With AM05, we obtain for Sn<sub>5</sub>Cu [Cmmm, orthorhombic] a formation energy of 0.06 eV per atom.
Calculations on InZrHf [P6<sub>3</sub>/mmc, hexagonal] with revTPSS (remark: doubtful: it includes the strain energy of another functional's geometry) yield a formation energy of -0.24 eV per atom.
With PBEsol, we obtain for VYN<sub>2</sub> [R-3m, rhombohedral] a formation energy of -1.38 eV per atom.
With r2SCAN, we obtain for ScBa<sub>2</sub>AsS<sub>3</sub>O<sub>3</sub> [Fmm2, orthorhombic] a formation energy of -1.98 eV per atom.
With HSE06, we obtain for GaZnMgAgS<sub>4</sub> [I-4, tetragonal] a formation energy of -0.93 eV per atom.
With PBEsol+D3(BJ), we obtain for LuCuGa [P63/mmc] (remark: doubtful: it includes the strain energy of another functional's geometry) a formation energy of -0.50 eV per atom.
Calculations on Al<sub>3</sub>BN<sub>2</sub>P<sub>2</sub> [P-4m2, tetragonal] with BEEF-vdW yield a formation energy of -0.75 eV per atom.
Calculations on wolframite indium tantalate [P2/c, monoclinic] with r2SCAN yield a formation energy of -2.63 eV per atom.
Calculations on ordered Mg<sub>0.8</sub>Zn<sub>0.2</sub>O [R3m, rhombohedral] with SevenNet-l3i5 (machine-learned potential) yield a formation energy of -2.37 eV per atom.
With r2SCAN+rVV10, we obtain for Zn<sub>5</sub>PbS<sub>4</sub>Te<sub>2</sub> [Cm, monoclinic] a formation energy of -0.69 eV per atom.
With PBEsol, we obtain for In<sub>2</sub>SeI<sub>4</sub> [I4/mmm, tetragonal] a formation energy of -0.38 eV per atom.
With optPBE-vdW, we obtain for LuSnSbTe4 [R3m] a formation energy of -0.60 eV per atom.
With r2SCAN, we obtain for Y<sub>2</sub>LaCs<sub>3</sub>S<sub>6</sub> [Cm, monoclinic] a formation energy of -2.16 eV per atom.
With r2SCAN+rVV10, we obtain for NiBaCl<sub>6</sub> [R-3m, rhombohedral] a formation energy of -1.51 eV per atom.
Calculations on ordered SrW<sub>0.5</sub>Mo<sub>0.5</sub>O<sub>4</sub> [I-4, tetragonal] with r2SCAN yield a formation energy of -2.83 eV per atom.
With r2SCAN+D3(BJ), we obtain for Ga<sub>4</sub>LaSr [I-4m2, tetragonal] (remark: doubtful: it includes the strain energy of another functional's geometry) a formation energy of -0.65 eV per atom.
With r2SCAN, we obtain for InBPSb [Pmm2, orthorhombic] a formation energy of 0.01 eV per atom.
Calculations on ScSeF [C2/m, monoclinic] with HSE06+D3(BJ) yield a formation energy of -2.85 eV per atom.
With PBEsol+D3(BJ), we obtain for AlGa<sub>2</sub>PTe<sub>3</sub> [Cm, monoclinic] (remark: doubtful: it includes the strain energy of another functional's geometry) a formation energy of -0.25 eV per atom.
With PBEsol, we obtain for K<sub>2</sub>CsF<sub>3</sub> [P-3m1, trigonal] a formation energy of -2.69 eV per atom.
With PBEsol, we obtain for TcNaRb<sub>2</sub>O<sub>4</sub> [I-4, tetragonal] a formation energy of -1.57 eV per atom.
With AM05, we obtain for Cu<sub>5</sub>Cr [Cmmm, orthorhombic] (remark: not the ground state; doubtful: it includes the strain energy of another functional's geometry) a formation energy of 0.19 eV per atom.
Calculations on ordered In<sub>0.5</sub>Ga<sub>0.5</sub>P<sub>0.25</sub>As<sub>0.75</sub> [Pmm2, orthorhombic] with r2SCAN yield a formation energy of -0.40 eV per atom.
With r2SCAN, we obtain for HfGaInZnN<sub>4</sub> [Pm, monoclinic] (remark: doubtful: two programs disagree under PBEsol) a formation energy of -0.65 eV per atom.